DFT results

| Compound | Space group | System | Method | Remark | Result | expt. |
|---|---|---|---|---|---|---|
| Pb3Hg3Se2Te4 | P3m1 | - | LDA | doubtful: it includes the strain energy of another functional's geometry | E$_{f}$ -0.14 eV/atom | - |
| A-La$_{2}$O$_{3}$ | - | ε$_{biax}$ = -1.5% in the (11-20) plane | PBEsol | - | lowest optical phonon frequency at Γ (imaginary shown as negative) 106.7 cm⁻¹; direction-averaged optical dielectric constant 4.908; long-wavelength index of refraction (isotropic average) 2.215 | unstrained La2O3 (P-3m1): electronic permittivity 4 (refractive index squared), refractive index 2.03 (at 589 nm) |
| Cu$_{4}$NF | P-43m | - | PBEsol | - | V/N 13.4 Å³/atom | - |
| Pb2BiTaO6 | Amm2 | - | PBEsol | - | E$_{f}$ -1.74 eV/atom | - |
| baddeleyite-type TiO$_{2}$ | P2$_{1}$/c | ε$_{biax}$ = -0.5% in the (010) plane | revPBE | - | average electron effective mass 1.71 m0 | unstrained TiO2 (anatase, I41/amd): electron mass 1 m_e (approximate) |
| YSc$_{2}$Al$_{2}$N$_{5}$ | R3m | ε$_{biax}$ = -3% in the (0001) plane | PBEsol | - | E$_{strained}$ − E$_{unstrained}$ 31.78 meV/atom; mean in-plane stress σ$_{∥}$ (positive = tensile) -16.52 GPa | - |
| Na3OI | Pm-3m | - | HSE06@PBE | - | calculated band gap 3.48 eV | - |
| zinc-blende SiGe | F-43m | ε$_{biax}$ = -1.5% in the (001) plane | Tersoff (force field) | - | V/N 20.9 Å³/atom | - |
| InAl$_{7}$N$_{8}$ | Pm | with the lattice vectors of GaAl$_{7}$N$_{8}$ | PBE | - | mean nearest-neighbour distance 1.886 Å; average distance from the In site to its 4 nearest neighbors 2.081 Å | - |
| Zr2HfTiO8 | P1 | - | LDA | doubtful | shortest center-to-vertex distance in the Zr coordination polyhedron 2.034 Å | - |
| Cs6CoZnCl10 | I-42m | -1.6% uniaxial strain along [110] | PBEsol | - | a 9.053 Å; lattice parameter c 14.40 Å; density 3.591 g/cm³; mean nearest-neighbour distance 2.764 Å; shortest center-to-vertex distance in the Cl coordination polyhedron 2.219 Å; first-shell Cl bond distance (max.) 3.601 Å | - |
| BaGa$_{2}$As$_{2}$ | P2$_{1}$/c | ε$_{biax}$ = -3% in the (010) plane | HSE06@PBE | - | calculated minimum direct band gap 1.872 eV | - |